[ωB97X-D3(BJ)] gas-phase ligand exchange TaCp(CO)4 + AlCl3 → TaCl(CO)4 + AlCpCl2: molar entropy of the transition structure for elementary step 1 of 2 on the singlet PES relative to the separated reactants (298 K, 1 bar) = -194.0 J/(mol K), zero-point vibrational energy (ZPVE) of the transition state relative to the separated reactants for singlet step 1 of 2 = 0.5 kJ/mol
[rev-vdW-DF2//r2SCAN+rVV10] FeF₃ in its bulk form (space group R-3c), etch reaction FeF3(s) + 3 HCl(g) → FeCl3(g) + 3 HF(g) (remark: only r2SCAN+rVV10 has a lab check's verdict): net reaction energy per atom removed = 1.18 eV
[HSE] V_O+F near the SiO₂/Si₀.₇₅Ge₀.₂₅(001) interface, with the Si₀.₇₅Ge₀.₂₅ strained to Si, d_int = 0.3 Å (in Si₀.₇₅Ge₀.₂₅, from interface #1) (remark: one site in one model): net spin magnetic moment in charge state -1 = 0.00 μB, length of the shortest bond formed by the F atom, with Si, charge state -1 = 1.629 Å, IAO-based partial atomic charge on F at total charge -1 = -0.55 e
[r2SCAN+rVV10] Al-substituted m-phase ZrO₂ (P21/c) with an Al cation fraction of 12.5% and a compensating O-vacancy fraction of 3.12%, coherent with the (001) plane of the polar phase at -2% biaxial strain, in its own most stable orientation, one SQS supercell (Zr₂₈Al₄O₆₂) (remark: not checked against measurements): min(apc, bpc, cpc) = 4.926 Å, intermediate pseudocubic lattice constant = 5.138 Å, longest cell edge in the pseudocubic setting = 5.303 Å
[PBEsol on r2SCAN geometries] interstitial Rh in amorphous MgSiO₃, charge: +1, configurational average over supercells (remark: not checked against measurements; a learned potential made the glass; the glass settles at the lowest site, which raises the barrier): activation barrier for moving 10 Å from the ground-state site = 2.26 eV
[RPBE on r2SCAN geometries] nickel monoaluminide (space group No. 221), Nb_Ni, Δμi ≤ 0 and vacancy E_f ≥ 0 as the only bounds on the rich limits, no limits from other compounds (remark: not checked against measurements): dissolution energy of Nb from bulk Nb (Ni-rich) = 2.39 eV, dissolution energy of Nb from bulk Nb (Al-rich) = 1.35 eV
[r2SCAN-D4//ωB97X-D3(BJ)] gas-phase dissociative electron attachment e⁻ + As(NH2)(NHtBu)2 → As(NH2)(NHtBu) + NHtBu⁻ (remark: not checked against measurements): reaction threshold energy from thermochemistry at 0 K = 1.88 eV
[r²SCAN] amorphous Ga-Zn-O with Ga:Zn = 5:1, O atom (bonded to 2 Ga and 1 Zn; 2.62 Å from the defect) at interstitial H (charge +1; as a hydroxyl; nearest metals Ga at 2.3 Å, Ga at 2.4 Å, Ga at 2.6 Å, Zn at 2.6 Å and Ga at 3.1 Å) (remark: such values missed their lab check; a learned potential made the glass): NQCC C_Q for ¹⁷O = 4.98 MHz, asymmetry parameter of the nuclear quadrupole interaction = 0.61
[binary-encounter-Bethe (BEB) theory on G0W0 levels//ωB97X-D3(BJ)] gaseous SeBr4, name: selenium tetrabromide (remark: not checked against measurements): E(σ_max) for electron-impact ionization = 59 eV
[PBEsol on HSE06 geometries] beta-gallium oxide (space group No. 12), In_Ga–V_O complex, charge +1, spin 1/2, on the Ga site with 4 O at a mean 1.84 Å and the O site with 3 Ga at a mean 1.91 Å, about Cs symmetry, nucleus: Ga with 6 O at 1.92 to 2.08 Å, 3.53 Å from the atom with the most spin, mean of 2 alike (remark: this charge is never the stable one): e²qQ/h for ⁶⁹Ga = 11.9 MHz, atomic spin population (Voronoi partitioning) = 0.003 electrons
[TASK] Lu₂Ni₂Al (space group No. 71) (remark: not checked against measurements): Sharvin conductance per unit area through the (001) plane = 0.519 ×10¹⁵ S/m², Sharvin conductance per unit area through the (100) plane = 0.658 ×10¹⁵ S/m², Sharvin conductance per unit area through the (010) plane = 0.341 ×10¹⁵ S/m², Sharvin conductance per unit area through the (110) plane = 0.581 ×10¹⁵ S/m², Sharvin conductance per unit area through the (101) plane = 0.673 ×10¹⁵ S/m², Sharvin conductance per unit area through the (011) plane = 0.407 ×10¹⁵ S/m²
[DD-PBE0 on HSE06 geometries] aluminum nitride, S_N–Zr_Al complex, charge +1, spin 1/2, about Cs symmetry, nucleus: Al with 4 N at 1.86 to 1.96 Å, 2.84 Å from the atom with the most spin: ²⁷Al nuclear quadrupole coupling constant (NQCC) = -5.50 MHz, atomic spin population (Voronoi partitioning) = 0.018 electrons
[binary-encounter-Bethe (BEB) theory on G0W0 levels//ωB97X-D3(BJ)] gaseous Se(NH2)(NEt2), name: amido(diethylamido)selenium (remark: not checked against measurements): total EI cross section (70 eV) = 21.7 Å², total EI cross section (100 eV) = 20.8 Å², total EI cross section (200 eV) = 16.3 Å², total EI cross section (500 eV) = 9.42 Å², total EI cross section (1000 eV) = 5.68 Å²
[HSE06 on r2SCAN geometries] amorphous In-Zn-O with In:Zn = 1:3, O atom (bonded to 1 In and 3 Zn at 1.89 to 2.10 Å), defect-free, melt-quenched sample 7 (remark: such values missed their lab check; a learned potential made the glass): NQCC C_Q for ¹⁷O = -4.00 MHz
[transition-state theory on HSE06-D3(BJ) on r2SCAN+rVV10 geometries] one Ne atom on free-standing monolayer 1H-MoS2 with a vacancy of one Mo and three of its S neighbours (cut from the upper face) (remark: not checked against measurements; the defect has reconstructed, with an atom moved to another site; rough, by a factor of ten or more; no tunnelling): log10 of the crossing frequency in s⁻¹ through a single pore from the gas at 1 bar, 25 °C = -35.9, log10 of the crossing frequency in s⁻¹ through a single pore from the gas at 1 bar, 400 °C = -12.3
[optB86b-vdW on r2SCAN geometries] vanadium aluminum carbide (space group No. 194), Mg diffusing by the vacancy mechanism, substitutional on the Al site, paired with V_Al (remark: not checked against measurements): vacancy–solute binding energy, positive for attraction = -0.04 eV
[r2SCAN+rVV10] Al₀.₇₅Sc₀.₂₅N (wurtzite), Mg content 4.17% and Hf content 4.17% of cation sites, stress-free, single Al₃₂Sc₁₂Hf₂Mg₂N₄₈ special quasirandom structure, collective polarization reversal through the hexagonal-BN-like intermediate (remark: this method missed its lab check; real films switch at far lower fields): forward-switching intrinsic Ec, from the steepest gradient of the energy–polarization path = 13.2 MV/cm, intrinsic coercive field for backward switching, from the steepest slope of the energy path = 11.9 MV/cm
[r2SCAN+rVV10] Ge•(Si₂Ge) dangling bond near the relaxed Si₀.₂₅Ge₀.₇₅(001)/SiO₂ boundary, 1.4 Å into the Si0.25Ge0.75 from interface 1, total charge 0, reaction: Ge• + NH3 → Ge-NH2 + H (remark: one path at one site in one model; the released atom ends up bonded, not free; an end point may not be fully relaxed; the path dips below its start; the products have a lower arrangement; not checked against measurements): energy change of the reaction (products minus reactants) = 0.84 eV
[harmonic transition-state theory on optB88-vdW//rev-vdW-DF2] SiH₃CH₃* → SiH₂CH₃* + H* on CoSi(100) (Co/Si-terminated) with 0.6 nm⁻² of preadsorbed 1,4-diisopropyl-1,4-diazabutadiene, 1.56 nm² cell, iPr-dad: 1,4-diisopropyl-1,4-diazabutadiene (remark: the same calculation in rev-vdW-DF2 missed its lab check on clean surfaces' barriers; an adsorbed state may be short-lived; it may split as it lands): log10 kf(200 °C) in s⁻¹ = 11.0, log10 kf(300 °C) in s⁻¹ = 11.4, log10 kf(400 °C) in s⁻¹ = 11.7
[r²SCAN] VSi2 (space group P6222), (0001) surface, C40 structure, 19.0 Å slab, relaxed in the 1×1 cell, cut between atomic planes 2.11 Å apart, with V and Si outermost on both sides, for the V atom 0.08 Å below the outermost atom (remark: r2SCAN probably overstates the clean faces' magnetism): atomic displacement along the outward surface normal from the bulk-truncated position = -0.03 Å, lateral displacement relative to the bulk-terminated position = 0.00 Å, QTAIM atomic charge = 0.85 e, closest V-Si contact = 2.457 Å, site-resolved magnetic moment = 1.21 μB
[RPBE//r2SCAN+rVV10] a-Si₃N₄ with 4.3 NH₂/nm² and 4.3 NH/nm², etch step (*N)Si(OH)3 + H2O(g) → *NH + Si(OH)4(g) (H2O breaking the last Si-N back bond; once the site has reacted with 2 H2O), initial d(Si-O) = 1.62, 1.64, 1.64 Å and d(Si-N) = 1.75 Å at the reacting Si, 1.75 Å bond broken, cell area 1.16 nm² (remark: r2SCAN+rVV10 missed its lab check on barriers; its edge-sharing tetrahedra may be unusually reactive; one patch of a glass that a learned potential made; one site of one small amorphous model; the surface is metastable, as it has a lower form): activation energy from the adsorbed state = 1.81 eV
[LAK on r2SCAN geometries] amorphous In-Ga oxide (In:Ga = 1:5), O atom (bonded to 3 Ga; 3.17 Å from the defect) at interstitial H (charge -1; as a hydroxyl; nearest metals Ga at 2.4 Å, In at 2.6 Å, Ga at 2.7 Å, Ga at 2.9 Å and Ga at 2.9 Å) (remark: such values missed their lab check; a learned potential made the glass; metals trap two of the electrons, and in HSE06 such forms are almost never as stable as charge +1): NQCC C_Q for ¹⁷O = 6.59 MHz
[binary-encounter-Bethe (BEB) theory on G0W0 levels//ωB97X-D3(BJ)] gaseous RhI3, name: rhodium triiodide (remark: not checked against measurements; a ground state's spin is unsure): σ_max (total electron-impact ionization) = 22.8 Å², E(σ_max) for electron-impact ionization = 59 eV
[r2SCAN + T-matrix] 3C-silicon carbide, Y_C, charge state +3, Y relaxed off-center (remark: not checked against measurements; the defect's scattering is probably a little low; a charged defect's resonance can depend on the cell's size): lowest resonant phonon-scattering frequency, sharp or broad, from the scattering phase shifts = 2.8 THz
[r²SCAN] ordered Ga₀.₂₅Al₀.₇₅P (space group No. 215), vanadium replacing Al, ordered phase of the alloy: unpaired electron number in the q = +1 state = 1, unpaired electron number in the q = 0 state = 2, unpaired electron number in the q = -1 state = 3, V site-projected magnetic moment inside the PAW augmentation sphere, defect charge +1 = 1.14 μB, V site-projected magnetic moment inside the PAW augmentation sphere, defect charge 0 = 1.87 μB, V site-projected magnetic moment inside the PAW augmentation sphere, defect charge -1 = 2.31 μB
[RPBE on rescaled r2SCAN geometries] an extra C atom in amorphous Ir45Ta55, in one cell, at the most stable site, with nearby atoms Ta 2.09, Ta 2.11, Ta 2.16, Ta 2.20, Ta 2.27, Ta 2.34 Å away, without zero-point energy (remark: not checked against measurements; a learned potential made the glass): solution energy at the most stable site per atom, relative to diamond = -0.85 eV
[ωB97X-D3(BJ)] oxidative addition MoCl₄(g) + SiHCl₃(g) → MoH(SiCl₃)Cl₄(g): Hirshfeld charge of the molybdenum atom in the product = 0.57 e
[HSE] hexagonal lanthanum oxide, Ge_La–Oᵢ complex, charge 0, spin 1/2, about C1 symmetry, nucleus: La with 7 O at 2.36 to 2.72 Å, 2.49 Å from the atom with the most spin (remark: this charge is never the stable one; the isotropic part lacks core polarization): smallest-magnitude principal value of the ¹³⁹La hyperfine tensor = 41.7 MHz, ¹³⁹La A-tensor principal component (intermediate in magnitude) = 41.7 MHz, eigenvalue of the ¹³⁹La hyperfine interaction tensor with the largest absolute value = 125 MHz
[r2SCAN+rVV10] zinc blende AlN with Be on 8.33% of the cation sites and Si on 8.33% of the cation sites, stress-free, one quasi-random Al40Be4Si4N48 cell: effective coordination number (ECN) of Al = 4.0, average first-shell bond length of Al = 1.883 Å, effective coordination number (ECN) of Si = 3.9, average first-shell bond length of Si = 1.768 Å, effective coordination number (ECN) of Be = 3.9, average first-shell bond length of Be = 1.813 Å
[r²SCAN] amorphous In-Ga-Zn oxide (In:Ga:Zn = 1:3:2), Ga atom (bonded to 4 O; to 5 O without the defect; 2.31 Å from the defect) at an O vacancy holding one H (charge +1; as H on metal; the missing O was bonded to 2 Ga and 2 Zn; nearest metals Zn at 1.7 Å, Ga at 1.9 Å, Ga at 2.3 Å, Zn at 2.4 Å and Ga at 3.4 Å) (remark: such values missed their lab check; a learned potential made the glass): ⁷¹Ga QCC (C_Q) = 17.6 MHz, asymmetry parameter of the nuclear quadrupole interaction = 0.48
[ωB97M-V/SMD//B3LYP-D4] Ga–P oxidation reaction between HO₂⁻ and the Ga(OH)₂(H₂O)–PH₂ molecular cluster model of GaP in aqueous solution, multistep oxidation in 1 M etchant with 3 extra explicit solvent waters (remark: this method missed its lab check; probably too high, as this functional overestimates saddles with a long O-O bond; the metal has fewer neighbors than in many solids, so may react far more easily than its film; the metal may hold too few waters; ωB97M-V's barriers on metals are below measured ones): log10 of the per-bond transition state theory rate in s⁻¹ at 25 °C in 1 M etchant = -6.9
[r²SCAN] amorphous Ga-Zn-O with Ga:Zn = 1:1, O atom (neighbours Ga at 1.90 Å (which has 4 O), Ga at 1.96 Å (4 O), Zn at 1.99 Å (3 O), Zn at 2.19 Å (4 O); 2.9 Å from the defect) at an O vacancy with one H 2.5 Å away (charge 0; as H on metal; the missing O was bonded to 1 Ga and 2 Zn; the metals nearest to the vacant site are Ga at 1.6 Å, Zn at 1.7 Å, Zn at 2.3 Å, Ga at 3.2 Å and Ga at 3.4 Å) (remark: not checked against measurements; a learned potential made the glass; this form is never the stable one in HSE06): ¹⁷O isotropic hfcc = -33.0 MHz, oxygen-17 principal hyperfine parameter A of smallest magnitude = -24.3 MHz, ¹⁷O hyperfine tensor eigenvalue of second-largest magnitude = -24.6 MHz, ¹⁷O HFC tensor principal value of greatest magnitude = -50.2 MHz